ordered PbHf$_{0.5}$Ti$_{0.5}$Se$_3$ [P-1] | DFT (PBEsol) | Debye temperature (elastic): 158.0 K
ordered Ga$_{0.75}$In$_{0.25}$As$_{0.25}$Sb$_{0.5}$P$_{0.25}$ [Pm] | PET-OMAD-S (machine-learned potential) | Debye temperature (elastic): 260.4 K
RbLiBr2 [Immm] | DFT (PBEsol) | Debye temperature (elastic): 135.8 K
K$_2$ZnSiTe$_4$ [I-42m] | N12 | Debye temperature (elastic): 159.4 K